Relaxed structures from a DFT study of Cu on Si's site at the threading edge (a-type) dislocation in SiC (P63mc)

They can include metastable forms and reference structures, such as a clean host or a free molecule. Learned potentials proposed many of the starting structures, and made any amorphous part.

The defect in the perfect supercell (C240CuSi239, net moment 3 μB), relaxed in r2SCAN:
480
Lattice="15.3883 -15.992 0 15.3883 15.992 0 0 0 10.0766" pbc="T T T"
Si 13.852 -13.316 0.004
Si 16.925 -13.316 0.004
Si 12.309 -10.654 -0.001
Si 18.467 -10.654 -0.001
Cu 0.001 0 0.013
Si 3.086 -0.008 0.004
Si 6.163 -0.003 -0.001
Si 24.614 -0.003 -0.001
Si 27.691 -0.008 0.004
Si 12.305 10.656 -0.001
Si 18.472 10.656 -0.001
Si 13.839 13.323 0.004
Si 16.938 13.323 0.004
C 13.848 -13.322 1.89
C 16.928 -13.322 1.89
C 12.31 -10.658 1.887
C 15.388 -10.658 1.887
C 18.467 -10.658 1.887
C 7.695 -7.996 1.887
C 10.772 -7.995 1.887
C 13.849 -7.994 1.887
C 16.927 -7.994 1.887
C 20.005 -7.995 1.887
C 6.157 -5.332 1.887
C 9.234 -5.33 1.887
C 12.311 -5.33 1.887
C 15.388 -5.329 1.887
C 18.466 -5.33 1.887
C 21.543 -5.33 1.887
C 24.62 -5.332 1.887
C 4.619 -2.667 1.887
C 7.696 -2.666 1.887
C 10.773 -2.665 1.887
C 13.85 -2.665 1.887
C 16.927 -2.665 1.887
C 20.004 -2.665 1.887
C 23.081 -2.666 1.887
C 26.157 -2.667 1.887
C 3.083 -0.002 1.889
C 6.159 -0.001 1.887
C 9.235 0 1.887
C 12.311 0 1.887
C 15.388 0.001 1.887
C 18.465 0 1.887
C 21.542 0 1.887
C 24.618 -0.001 1.887
C 27.694 -0.002 1.89
C 4.617 2.665 1.887
C 7.694 2.665 1.887
C 10.772 2.665 1.887
C 13.85 2.666 1.887
C 16.927 2.666 1.887
C 20.005 2.665 1.887
C 23.082 2.665 1.887
C 26.16 2.665 1.887
C 6.155 5.331 1.887
C 9.233 5.33 1.887
C 12.31 5.33 1.887
C 15.388 5.331 1.887
C 18.466 5.33 1.887
C 21.544 5.33 1.887
C 24.622 5.331 1.887
C 7.693 7.996 1.887
C 10.771 7.995 1.887
C 13.849 7.995 1.887
C 16.928 7.995 1.887
C 20.006 7.995 1.887
C 12.308 10.658 1.887
C 15.388 10.661 1.887
C 18.469 10.658 1.887
C 13.846 13.323 1.89
C 16.931 13.323 1.89
C 0 0 2.005
Si 15.388 -14.204 2.52
Si 13.849 -11.545 2.519
Si 16.928 -11.545 2.518
Si 9.234 -8.884 2.518
Si 12.31 -8.882 2.519
Si 15.388 -8.882 2.518
Si 18.466 -8.882 2.519
Si 21.543 -8.884 2.518
Si 7.695 -6.22 2.518
Si 10.772 -6.218 2.518
Si 13.85 -6.218 2.518
Si 16.927 -6.218 2.518
Si 20.004 -6.218 2.518
Si 23.081 -6.22 2.518
Si 6.158 -3.555 2.518
Si 9.234 -3.554 2.518
Si 12.311 -3.553 2.518
Si 15.388 -3.553 2.518
Si 18.465 -3.553 2.518
Si 21.542 -3.554 2.518
Si 24.619 -3.555 2.518
Si 1.549 -0.895 2.52
Si 4.621 -0.89 2.518
Si 7.697 -0.889 2.519
Si 10.773 -0.888 2.518
Si 13.85 -0.888 2.518
Si 16.927 -0.888 2.518
Si 20.004 -0.888 2.518
Si 23.08 -0.889 2.519
Si 26.155 -0.89 2.518
Si 29.228 -0.895 2.52
Si 3.078 1.777 2.518
Si 6.156 1.776 2.518
Si 9.233 1.777 2.518
Si 12.311 1.777 2.518
Si 15.388 1.777 2.518
Si 18.466 1.777 2.518
Si 21.543 1.777 2.518
Si 24.621 1.776 2.518
Si 27.699 1.777 2.518
Si 4.616 4.443 2.518
Si 7.694 4.442 2.518
Si 10.772 4.442 2.518
Si 13.85 4.442 2.518
Si 16.927 4.442 2.518
Si 20.005 4.442 2.518
Si 23.083 4.442 2.518
Si 26.16 4.443 2.518
Si 9.232 7.107 2.518
Si 12.31 7.107 2.518
Si 15.388 7.107 2.518
Si 18.466 7.107 2.518
Si 21.545 7.107 2.518
Si 10.77 9.771 2.519
Si 13.849 9.772 2.518
Si 16.928 9.772 2.518
Si 20.007 9.771 2.519
Si 12.307 12.435 2.518
Si 15.388 12.438 2.518
Si 18.47 12.435 2.518
C 15.388 -14.208 4.421
C 13.849 -11.545 4.412
C 16.928 -11.545 4.412
C 9.234 -8.885 4.413
C 12.31 -8.883 4.413
C 15.388 -8.882 4.413
C 18.466 -8.882 4.413
C 21.543 -8.885 4.413
C 7.695 -6.22 4.413
C 10.772 -6.218 4.413
C 13.85 -6.218 4.413
C 16.927 -6.218 4.413
C 20.004 -6.218 4.413
C 23.081 -6.22 4.413
C 6.158 -3.555 4.413
C 9.234 -3.554 4.413
C 12.311 -3.553 4.413
C 15.388 -3.553 4.413
C 18.465 -3.553 4.413
C 21.542 -3.554 4.413
C 24.619 -3.555 4.413
C 1.546 -0.893 4.421
C 4.621 -0.89 4.412
C 7.696 -0.889 4.413
C 10.773 -0.888 4.413
C 13.85 -0.888 4.413
C 16.927 -0.888 4.413
C 20.004 -0.888 4.413
C 23.08 -0.889 4.413
C 26.156 -0.89 4.412
C 29.231 -0.893 4.421
C 3.078 1.777 4.412
C 6.156 1.776 4.413
C 9.233 1.777 4.413
C 12.311 1.777 4.413
C 15.388 1.777 4.413
C 18.466 1.777 4.413
C 21.543 1.777 4.413
C 24.621 1.776 4.413
C 27.699 1.777 4.412
C 4.616 4.442 4.413
C 7.694 4.442 4.413
C 10.772 4.442 4.413
C 13.85 4.442 4.413
C 16.927 4.442 4.413
C 20.005 4.442 4.413
C 23.083 4.442 4.413
C 26.16 4.442 4.413
C 9.232 7.107 4.413
C 12.31 7.107 4.413
C 15.388 7.107 4.413
C 18.466 7.107 4.413
C 21.545 7.107 4.413
C 10.77 9.771 4.413
C 13.849 9.773 4.413
C 16.928 9.773 4.413
C 20.007 9.771 4.413
C 12.307 12.435 4.412
C 15.388 12.438 4.412
C 18.47 12.435 4.412
Si 13.848 -13.322 5.035
Si 16.929 -13.322 5.035
Si 12.31 -10.659 5.037
Si 15.388 -10.659 5.037
Si 18.466 -10.659 5.037
Si 7.695 -7.996 5.037
Si 10.772 -7.995 5.037
Si 13.849 -7.994 5.037
Si 16.927 -7.994 5.037
Si 20.005 -7.995 5.037
Si 6.157 -5.332 5.037
Si 9.234 -5.33 5.037
Si 12.311 -5.33 5.037
Si 15.388 -5.33 5.037
Si 18.466 -5.33 5.037
Si 21.543 -5.331 5.037
Si 24.62 -5.332 5.037
Si 4.619 -2.667 5.037
Si 7.696 -2.666 5.037
Si 10.773 -2.665 5.037
Si 13.85 -2.665 5.037
Si 16.927 -2.665 5.037
Si 20.004 -2.665 5.037
Si 23.081 -2.666 5.037
Si 26.158 -2.667 5.037
Si 0 0 5.03
Si 3.083 -0.002 5.035
Si 6.158 -0.001 5.037
Si 9.234 0 5.037
Si 12.311 0 5.037
Si 15.388 0 5.037
Si 18.465 0 5.037
Si 21.542 0 5.037
Si 24.619 -0.001 5.037
Si 27.694 -0.002 5.035
Si 4.617 2.665 5.037
Si 7.694 2.665 5.037
Si 10.772 2.665 5.037
Si 13.85 2.666 5.037
Si 16.927 2.666 5.037
Si 20.005 2.665 5.037
Si 23.082 2.665 5.037
Si 26.16 2.665 5.037
Si 6.155 5.331 5.037
Si 9.233 5.33 5.037
Si 12.31 5.331 5.037
Si 15.388 5.331 5.036
Si 18.466 5.331 5.037
Si 21.544 5.33 5.037
Si 24.622 5.331 5.037
Si 7.693 7.996 5.037
Si 10.771 7.995 5.037
Si 13.849 7.996 5.037
Si 16.927 7.996 5.037
Si 20.006 7.995 5.037
Si 12.309 10.659 5.037
Si 15.388 10.661 5.037
Si 18.468 10.659 5.037
Si 13.846 13.322 5.035
Si 16.931 13.322 5.035
C 13.849 -13.321 6.92
C 16.927 -13.321 6.92
C 12.31 -10.659 6.925
C 15.388 -10.659 6.925
C 18.466 -10.659 6.925
C 7.695 -7.996 6.925
C 10.772 -7.995 6.925
C 13.849 -7.994 6.925
C 16.927 -7.994 6.925
C 20.005 -7.995 6.925
C 6.157 -5.332 6.925
C 9.234 -5.33 6.925
C 12.311 -5.33 6.925
C 15.388 -5.33 6.925
C 18.466 -5.33 6.925
C 21.543 -5.33 6.925
C 24.62 -5.332 6.925
C 4.619 -2.667 6.925
C 7.696 -2.666 6.925
C 10.773 -2.665 6.925
C 13.85 -2.665 6.925
C 16.927 -2.665 6.925
C 20.004 -2.665 6.925
C 23.081 -2.666 6.925
C 26.158 -2.667 6.925
C 0 0 6.927
C 3.083 -0.003 6.92
C 6.157 0 6.925
C 9.234 0 6.925
C 12.311 0 6.925
C 15.388 0 6.925
C 18.465 0 6.925
C 21.542 0 6.925
C 24.619 0 6.925
C 27.694 -0.003 6.92
C 4.616 2.665 6.926
C 7.694 2.665 6.925
C 10.772 2.665 6.925
C 13.85 2.665 6.925
C 16.927 2.665 6.925
C 20.005 2.665 6.925
C 23.082 2.665 6.925
C 26.16 2.665 6.926
C 6.155 5.331 6.925
C 9.233 5.33 6.925
C 12.311 5.33 6.925
C 15.388 5.331 6.925
C 18.466 5.33 6.925
C 21.544 5.33 6.925
C 24.622 5.331 6.925
C 7.694 7.996 6.925
C 10.771 7.995 6.925
C 13.849 7.996 6.925
C 16.927 7.996 6.925
C 20.006 7.995 6.925
C 12.309 10.659 6.925
C 15.388 10.661 6.926
C 18.468 10.659 6.925
C 13.844 13.323 6.92
C 16.932 13.323 6.92
Si 1.545 0.892 7.548
Si 29.232 0.892 7.548
Si 15.388 14.208 7.548
Si 12.31 -12.437 7.557
Si 15.388 -12.436 7.554
Si 18.466 -12.437 7.557
Si 10.771 -9.772 7.556
Si 13.849 -9.771 7.556
Si 16.927 -9.771 7.556
Si 20.005 -9.772 7.556
Si 9.233 -7.107 7.556
Si 12.311 -7.106 7.556
Si 15.388 -7.106 7.556
Si 18.466 -7.106 7.556
Si 21.543 -7.107 7.556
Si 4.618 -4.444 7.556
Si 7.695 -4.442 7.556
Si 10.772 -4.442 7.556
Si 13.85 -4.441 7.556
Si 16.927 -4.441 7.556
Si 20.004 -4.442 7.556
Si 23.081 -4.442 7.556
Si 26.159 -4.444 7.556
Si 3.079 -1.778 7.554
Si 6.157 -1.777 7.556
Si 9.234 -1.777 7.556
Si 12.311 -1.776 7.556
Si 15.388 -1.776 7.556
Si 18.465 -1.776 7.556
Si 21.543 -1.777 7.556
Si 24.619 -1.777 7.556
Si 27.697 -1.778 7.554
Si 4.618 0.888 7.557
Si 7.696 0.888 7.556
Si 10.773 0.889 7.556
Si 13.85 0.889 7.556
Si 16.927 0.889 7.556
Si 20.004 0.889 7.556
Si 23.081 0.888 7.556
Si 26.159 0.888 7.557
Si 6.155 3.554 7.556
Si 9.233 3.553 7.556
Si 12.311 3.554 7.556
Si 15.388 3.554 7.556
Si 18.466 3.554 7.556
Si 21.544 3.553 7.556
Si 24.621 3.554 7.556
Si 7.694 6.219 7.556
Si 10.771 6.218 7.556
Si 13.85 6.219 7.556
Si 16.927 6.219 7.556
Si 20.005 6.218 7.556
Si 23.083 6.219 7.556
Si 9.232 8.884 7.556
Si 12.31 8.883 7.556
Si 15.388 8.884 7.556
Si 18.467 8.883 7.556
Si 21.544 8.884 7.556
Si 13.848 11.548 7.557
Si 16.929 11.548 7.557
C 15.388 -12.431 9.45
C 3.083 -1.78 9.45
C 27.693 -1.78 9.45
C 1.636 0.944 9.413
C 29.141 0.944 9.414
C 15.388 14.103 9.414
C 12.305 -12.427 9.452
C 18.472 -12.427 9.451
C 10.77 -9.769 9.451
C 13.849 -9.769 9.451
C 16.928 -9.769 9.451
C 20.007 -9.769 9.451
C 9.233 -7.107 9.451
C 12.31 -7.106 9.451
C 15.388 -7.105 9.451
C 18.466 -7.106 9.451
C 21.544 -7.107 9.451
C 4.62 -4.445 9.451
C 7.696 -4.443 9.451
C 10.772 -4.442 9.451
C 13.85 -4.441 9.451
C 16.927 -4.441 9.451
C 20.004 -4.442 9.451
C 23.081 -4.443 9.451
C 26.157 -4.445 9.451
C 6.159 -1.778 9.451
C 9.235 -1.777 9.451
C 12.311 -1.776 9.451
C 15.388 -1.776 9.451
C 18.465 -1.776 9.451
C 21.542 -1.777 9.451
C 24.618 -1.778 9.451
C 4.629 0.888 9.451
C 7.699 0.888 9.451
C 10.774 0.889 9.451
C 13.85 0.889 9.451
C 16.927 0.889 9.451
C 20.003 0.889 9.451
C 23.078 0.888 9.451
C 26.148 0.888 9.451
C 6.156 3.554 9.451
C 9.233 3.553 9.451
C 12.311 3.554 9.451
C 15.388 3.554 9.451
C 18.466 3.554 9.451
C 21.543 3.553 9.451
C 24.62 3.554 9.451
C 7.694 6.219 9.451
C 10.771 6.218 9.451
C 13.849 6.218 9.451
C 16.927 6.218 9.451
C 20.005 6.218 9.451
C 23.082 6.219 9.451
C 9.232 8.883 9.451
C 12.309 8.88 9.451
C 15.388 8.883 9.451
C 18.468 8.88 9.451
C 21.545 8.883 9.451
C 13.843 11.539 9.451
C 16.934 11.539 9.452
Si 15.388 -10.656 10.074
Si 7.695 -7.996 10.075
Si 10.771 -7.994 10.075
Si 13.85 -7.993 10.075
Si 16.927 -7.993 10.075
Si 20.005 -7.993 10.075
Si 6.158 -5.332 10.075
Si 9.234 -5.33 10.075
Si 12.311 -5.329 10.075
Si 15.388 -5.329 10.075
Si 18.466 -5.329 10.075
Si 21.543 -5.33 10.075
Si 24.619 -5.332 10.075
Si 4.621 -2.668 10.074
Si 7.697 -2.666 10.075
Si 10.773 -2.665 10.075
Si 13.85 -2.665 10.075
Si 16.927 -2.665 10.075
Si 20.004 -2.665 10.075
Si 23.08 -2.666 10.075
Si 26.155 -2.668 10.074
Si 9.236 0 10.075
Si 12.312 0 10.075
Si 15.388 0 10.075
Si 18.465 0 10.075
Si 21.541 0 10.075
Si 4.617 2.666 10.075
Si 7.695 2.665 10.075
Si 10.772 2.665 10.075
Si 13.85 2.665 10.075
Si 16.927 2.665 10.075
Si 20.004 2.665 10.075
Si 23.082 2.665 10.075
Si 26.16 2.665 10.075
Si 6.156 5.331 10.075
Si 9.233 5.33 10.075
Si 12.31 5.33 10.075
Si 15.388 5.33 10.075
Si 18.466 5.33 10.075
Si 21.544 5.33 10.075
Si 24.621 5.331 10.075
Si 7.693 7.996 10.075
Si 10.77 7.994 10.075
Si 13.849 7.995 10.075
Si 16.928 7.995 10.075
Si 20.007 7.994 10.075
Si 15.388 10.66 10.075

The defect in the perfect supercell (C240CuSi239, charge -2, net moment 1 μB), relaxed in r2SCAN:
480
Lattice="15.3883 -15.992 0 15.3883 15.992 0 0 0 10.0766" pbc="T T T"
Si 13.865 -13.335 -0.001
Si 16.923 -13.348 0.009
Si 12.317 -10.666 0
Si 13.85 -7.999 -0.001
Si 20.006 -7.997 -0.001
Si 23.086 -2.664 -0.001
Si 26.166 -2.664 -0.001
Si 0.017 0.013 0.009
Si 21.546 0 -0.001
Si 24.626 0.001 0
Si 27.708 0.002 -0.001
Si 23.087 2.665 -0.001
Si 26.169 2.663 0
Si 24.625 5.329 -0.001
Si 12.313 10.661 -0.001
C 13.853 -13.329 1.893
C 16.927 -13.304 1.911
C 12.313 -10.662 1.89
C 15.387 -10.654 1.888
C 18.468 -10.653 1.887
C 7.695 -7.998 1.886
C 10.773 -7.996 1.888
C 13.849 -7.992 1.888
C 16.927 -7.992 1.888
C 20.006 -7.991 1.888
C 6.156 -5.333 1.884
C 9.233 -5.331 1.885
C 12.31 -5.329 1.887
C 15.388 -5.328 1.887
C 18.466 -5.328 1.887
C 21.544 -5.328 1.888
C 24.62 -5.332 1.888
C 4.616 -2.67 1.874
C 7.693 -2.665 1.882
C 10.771 -2.665 1.885
C 13.849 -2.664 1.886
C 16.927 -2.664 1.887
C 20.004 -2.664 1.888
C 23.082 -2.665 1.888
C 26.158 -2.667 1.889
C 3.084 -0.005 1.893
C 6.157 0.002 1.874
C 9.233 0 1.883
C 12.31 0 1.886
C 15.388 0.001 1.887
C 18.465 0.001 1.887
C 21.543 0 1.888
C 24.619 -0.001 1.889
C 27.693 -0.002 1.889
C 30.757 -0.012 1.911
C 4.616 2.667 1.883
C 7.694 2.665 1.885
C 10.771 2.665 1.886
C 13.849 2.665 1.886
C 16.927 2.665 1.887
C 20.006 2.665 1.888
C 23.084 2.665 1.889
C 26.163 2.664 1.891
C 6.155 5.332 1.887
C 9.232 5.33 1.887
C 12.31 5.329 1.887
C 15.389 5.329 1.887
C 18.467 5.329 1.887
C 21.545 5.33 1.887
C 24.623 5.329 1.889
C 7.694 7.997 1.888
C 10.77 7.993 1.888
C 13.849 7.994 1.887
C 16.927 7.994 1.887
C 20.006 7.994 1.886
C 12.308 10.657 1.888
C 15.387 10.659 1.887
C 18.466 10.659 1.885
C 13.844 13.319 1.887
C 16.926 13.325 1.883
Si 15.4 -14.222 2.537
Si 13.858 -11.557 2.524
Si 16.928 -11.546 2.531
Si 9.235 -8.886 2.518
Si 12.314 -8.888 2.52
Si 15.389 -8.888 2.521
Si 18.466 -8.887 2.52
Si 21.541 -8.887 2.519
Si 7.692 -6.218 2.516
Si 10.771 -6.22 2.517
Si 13.849 -6.22 2.518
Si 16.927 -6.221 2.519
Si 20.005 -6.219 2.519
Si 23.083 -6.22 2.519
Si 6.148 -3.55 2.513
Si 9.228 -3.552 2.515
Si 12.308 -3.553 2.517
Si 15.387 -3.554 2.518
Si 18.466 -3.554 2.518
Si 21.545 -3.553 2.519
Si 24.624 -3.553 2.519
Si 1.535 -0.883 2.523
Si 4.614 -0.888 2.51
Si 7.686 -0.885 2.512
Si 10.767 -0.887 2.515
Si 13.847 -0.888 2.517
Si 16.927 -0.888 2.518
Si 20.006 -0.888 2.518
Si 23.085 -0.888 2.52
Si 26.165 -0.888 2.522
Si 29.235 -0.892 2.531
Si 3.069 1.777 2.523
Si 6.145 1.775 2.514
Si 9.227 1.777 2.516
Si 12.308 1.777 2.517
Si 15.387 1.777 2.517
Si 18.467 1.777 2.518
Si 21.547 1.777 2.519
Si 24.628 1.776 2.521
Si 27.71 1.773 2.524
Si 4.61 4.438 2.518
Si 7.689 4.44 2.517
Si 10.769 4.441 2.517
Si 13.848 4.443 2.517
Si 16.928 4.443 2.518
Si 20.007 4.443 2.518
Si 23.087 4.441 2.519
Si 26.167 4.439 2.521
Si 9.231 7.106 2.518
Si 12.31 7.108 2.518
Si 15.388 7.109 2.518
Si 18.466 7.109 2.517
Si 21.544 7.108 2.517
Si 10.772 9.772 2.519
Si 13.85 9.775 2.519
Si 16.927 9.777 2.517
Si 20.003 9.776 2.516
Si 12.313 12.438 2.521
Si 15.389 12.444 2.519
Si 18.462 12.445 2.515
C 15.398 -14.221 4.429
C 13.855 -11.552 4.419
C 16.93 -11.532 4.409
C 9.235 -8.886 4.413
C 12.313 -8.885 4.415
C 15.388 -8.878 4.415
C 18.469 -8.875 4.414
C 21.543 -8.882 4.413
C 7.696 -6.222 4.411
C 10.773 -6.22 4.412
C 13.849 -6.216 4.413
C 16.927 -6.214 4.413
C 20.005 -6.214 4.413
C 23.081 -6.219 4.413
C 6.158 -3.559 4.407
C 9.234 -3.555 4.41
C 12.31 -3.552 4.412
C 15.388 -3.551 4.412
C 18.465 -3.551 4.413
C 21.543 -3.551 4.413
C 24.618 -3.556 4.414
C 1.541 -0.896 4.409
C 4.634 -0.9 4.385
C 7.698 -0.889 4.407
C 10.773 -0.888 4.41
C 13.85 -0.887 4.412
C 16.927 -0.887 4.412
C 20.004 -0.887 4.413
C 23.08 -0.888 4.414
C 26.155 -0.891 4.416
C 29.224 -0.901 4.41
C 3.084 1.777 4.409
C 6.156 1.776 4.409
C 9.234 1.777 4.41
C 12.311 1.777 4.412
C 15.389 1.777 4.412
C 18.466 1.778 4.413
C 21.545 1.777 4.414
C 24.623 1.776 4.416
C 27.704 1.773 4.419
C 4.616 4.445 4.413
C 7.693 4.442 4.412
C 10.771 4.441 4.412
C 13.85 4.442 4.412
C 16.928 4.442 4.412
C 20.006 4.442 4.413
C 23.084 4.441 4.414
C 26.163 4.44 4.416
C 9.231 7.106 4.413
C 12.309 7.105 4.413
C 15.388 7.106 4.413
C 18.466 7.106 4.412
C 21.545 7.106 4.412
C 10.768 9.768 4.413
C 13.848 9.769 4.413
C 16.927 9.77 4.412
C 20.005 9.77 4.411
C 12.305 12.43 4.414
C 15.385 12.435 4.413
C 18.467 12.436 4.409
Si 12.322 -10.668 5.041
Si 15.398 -10.665 5.047
Si 18.463 -10.66 5.047
Si 7.697 -7.997 5.036
Si 10.776 -7.999 5.037
Si 13.853 -7.997 5.039
Si 16.928 -7.997 5.038
Si 20.004 -7.994 5.038
Si 6.155 -5.329 5.034
Si 9.233 -5.331 5.035
Si 12.31 -5.331 5.036
Si 15.388 -5.331 5.037
Si 18.466 -5.33 5.037
Si 21.544 -5.329 5.037
Si 24.62 -5.331 5.037
Si 4.615 -2.658 5.035
Si 7.69 -2.664 5.032
Si 10.769 -2.665 5.034
Si 13.848 -2.665 5.035
Si 16.927 -2.665 5.036
Si 20.005 -2.665 5.037
Si 23.084 -2.665 5.038
Si 26.162 -2.666 5.039
Si 3.083 -0.004 5.041
Si 6.147 -0.004 5.034
Si 9.229 -0.001 5.034
Si 12.309 0 5.035
Si 15.388 0 5.036
Si 18.466 0.001 5.037
Si 21.546 0 5.037
Si 24.625 -0.002 5.04
Si 27.707 -0.007 5.048
Si 4.606 2.661 5.041
Si 7.686 2.662 5.035
Si 10.768 2.664 5.035
Si 13.848 2.666 5.036
Si 16.928 2.666 5.036
Si 20.008 2.666 5.037
Si 23.089 2.664 5.038
Si 26.172 2.66 5.041
Si 6.149 5.328 5.038
Si 9.228 5.328 5.036
Si 12.308 5.33 5.036
Si 15.388 5.332 5.036
Si 18.467 5.332 5.036
Si 21.547 5.33 5.037
Si 24.628 5.327 5.038
Si 7.691 7.995 5.037
Si 10.769 7.994 5.037
Si 13.848 7.997 5.037
Si 16.927 7.999 5.036
Si 20.006 7.998 5.035
Si 12.308 10.66 5.039
Si 15.388 10.666 5.038
Si 18.465 10.667 5.035
Si 13.847 13.327 5.047
Si 16.926 13.336 5.041
Si 13.87 -13.338 5.052
Si 16.941 -13.328 5.074
Si 15.396 15.98 5.074
C 3.17 -0.055 6.85
C 13.863 -13.334 6.935
C 16.961 -13.196 6.897
C 12.313 -10.664 6.929
C 15.381 -10.644 6.932
C 18.489 -10.628 6.932
C 7.696 -8 6.925
C 10.773 -7.997 6.926
C 13.846 -7.988 6.927
C 16.928 -7.988 6.927
C 20.013 -7.98 6.927
C 6.158 -5.338 6.923
C 9.233 -5.332 6.924
C 12.309 -5.328 6.925
C 15.387 -5.327 6.926
C 18.466 -5.326 6.926
C 21.546 -5.324 6.926
C 24.619 -5.332 6.926
C 4.62 -2.681 6.922
C 7.695 -2.667 6.921
C 10.771 -2.664 6.923
C 13.849 -2.664 6.925
C 16.927 -2.663 6.925
C 20.004 -2.663 6.926
C 23.081 -2.664 6.926
C 26.155 -2.67 6.927
C 30.681 -0.096 6.898
C 6.169 0.003 6.922
C 9.239 0.001 6.922
C 12.313 0 6.924
C 15.389 0.001 6.925
C 18.465 0.001 6.926
C 21.541 0.001 6.926
C 24.614 0 6.928
C 27.682 -0.002 6.933
C 4.621 2.675 6.923
C 7.697 2.667 6.923
C 10.773 2.665 6.924
C 13.85 2.665 6.925
C 16.928 2.665 6.925
C 20.006 2.665 6.926
C 23.084 2.665 6.927
C 26.164 2.665 6.929
C 6.16 5.336 6.926
C 9.234 5.329 6.925
C 12.311 5.328 6.925
C 15.389 5.328 6.925
C 18.467 5.329 6.925
C 21.545 5.329 6.926
C 24.623 5.329 6.927
C 7.695 7.998 6.926
C 10.769 7.99 6.926
C 13.849 7.991 6.926
C 16.928 7.992 6.925
C 20.006 7.993 6.924
C 12.303 10.645 6.927
C 15.387 10.652 6.926
C 18.466 10.655 6.923
C 13.833 13.289 6.932
C 16.922 13.315 6.923
Si 6.145 -1.772 7.547
Si 3.064 -1.748 7.537
Si 4.583 0.884 7.537
Si 12.332 -12.45 7.56
Si 15.428 -12.453 7.56
Si 18.455 -12.431 7.554
Si 10.779 -9.778 7.558
Si 13.855 -9.772 7.558
Si 16.932 -9.776 7.556
Si 20.009 -9.762 7.557
Si 9.235 -7.109 7.555
Si 12.311 -7.107 7.556
Si 15.389 -7.108 7.556
Si 18.467 -7.107 7.556
Si 21.546 -7.102 7.557
Si 4.616 -4.441 7.551
Si 7.691 -4.441 7.552
Si 10.77 -4.441 7.554
Si 13.848 -4.442 7.556
Si 16.927 -4.442 7.556
Si 20.006 -4.441 7.556
Si 23.084 -4.44 7.557
Si 26.161 -4.444 7.557
Si 9.228 -1.775 7.552
Si 12.308 -1.777 7.554
Si 15.387 -1.777 7.556
Si 18.466 -1.777 7.556
Si 21.545 -1.776 7.557
Si 24.624 -1.776 7.557
Si 27.706 -1.78 7.556
Cu 1.536 0.89 7.556
Si 7.69 0.887 7.551
Si 10.77 0.888 7.554
Si 13.848 0.888 7.555
Si 16.927 0.889 7.556
Si 20.006 0.888 7.557
Si 23.084 0.888 7.558
Si 26.164 0.884 7.559
Si 29.271 0.862 7.561
Si 6.146 3.55 7.554
Si 9.228 3.551 7.554
Si 12.308 3.553 7.555
Si 15.388 3.554 7.556
Si 18.468 3.554 7.556
Si 21.548 3.553 7.557
Si 24.631 3.551 7.558
Si 7.692 6.218 7.556
Si 10.769 6.216 7.556
Si 13.849 6.218 7.556
Si 16.928 6.22 7.556
Si 20.007 6.219 7.556
Si 23.087 6.217 7.556
Si 9.232 8.883 7.557
Si 12.307 8.879 7.557
Si 15.388 8.885 7.556
Si 18.466 8.887 7.555
Si 21.545 8.884 7.554
Si 13.842 11.539 7.557
Si 16.926 11.557 7.554
Si 15.378 14.22 7.555
C 4.615 -4.444 9.446
C 7.693 -4.442 9.448
C 10.77 -4.441 9.45
C 3.07 -1.771 9.44
C 6.152 -1.776 9.444
C 9.231 -1.776 9.447
C 12.309 -1.776 9.45
C 4.606 0.891 9.44
C 7.693 0.89 9.446
C 10.771 0.888 9.449
C 6.155 3.556 9.45
C 9.233 3.553 9.45
C 18.466 8.882 9.45
C 21.544 8.883 9.45
C 16.926 11.547 9.45
C 12.314 -12.439 9.456
C 15.389 -12.432 9.458
C 18.465 -12.43 9.455
C 10.773 -9.773 9.453
C 13.848 -9.768 9.454
C 16.928 -9.768 9.453
C 20.009 -9.766 9.453
C 9.233 -7.108 9.45
C 12.309 -7.105 9.452
C 15.388 -7.105 9.452
C 18.467 -7.104 9.452
C 21.546 -7.104 9.452
C 13.848 -4.441 9.451
C 16.927 -4.44 9.451
C 20.005 -4.44 9.452
C 23.083 -4.441 9.452
C 26.16 -4.444 9.452
C 15.387 -1.776 9.451
C 18.465 -1.776 9.451
C 21.543 -1.776 9.452
C 24.621 -1.777 9.453
C 27.697 -1.78 9.453
C 13.849 0.888 9.45
C 16.927 0.888 9.451
C 20.004 0.888 9.452
C 23.081 0.888 9.453
C 26.157 0.888 9.454
C 29.233 0.885 9.459
C 12.311 3.552 9.45
C 15.389 3.552 9.451
C 18.466 3.553 9.451
C 21.544 3.553 9.452
C 24.623 3.553 9.453
C 7.696 6.22 9.451
C 10.772 6.217 9.451
C 13.85 6.216 9.451
C 16.928 6.217 9.451
C 20.006 6.217 9.451
C 23.084 6.218 9.451
C 9.234 8.884 9.452
C 12.309 8.879 9.452
C 15.388 8.88 9.451
C 13.846 11.542 9.453
C 15.381 14.211 9.456
C 1.51 0.905 9.582
Si 15.391 -10.669 10.075
Si 18.466 -10.669 10.075
Si 7.694 -7.996 10.074
Si 10.773 -7.998 10.075
Si 16.928 -8.001 10.075
Si 6.15 -5.327 10.071
Si 9.229 -5.329 10.072
Si 12.308 -5.331 10.074
Si 15.387 -5.332 10.075
Si 18.466 -5.332 10.075
Si 21.546 -5.33 10.075
Si 24.624 -5.33 10.075
Si 4.601 -2.655 10.062
Si 7.684 -2.661 10.069
Si 10.766 -2.664 10.072
Si 13.847 -2.665 10.074
Si 16.927 -2.666 10.075
Si 20.006 -2.665 10.075
Si 3.036 0.023 10.065
Si 6.136 0.007 10.062
Si 9.225 0.002 10.071
Si 12.307 0 10.073
Si 15.387 0 10.074
Si 18.466 0 10.075
Si 4.602 2.662 10.066
Si 7.686 2.665 10.071
Si 10.768 2.665 10.073
Si 13.848 2.665 10.074
Si 16.927 2.665 10.074
Si 20.007 2.665 10.075
Si 6.152 5.328 10.074
Si 9.23 5.329 10.074
Si 12.309 5.33 10.074
Si 15.388 5.331 10.074
Si 18.467 5.331 10.074
Si 21.546 5.331 10.075
Si 7.694 7.995 10.075
Si 10.772 7.994 10.075
Si 13.85 7.996 10.075
Si 16.927 7.997 10.074
Si 20.004 7.998 10.073
Si 15.389 10.664 10.074
Si 18.463 10.666 10.071
Si 13.856 13.33 10.075
Si 16.923 13.34 10.067
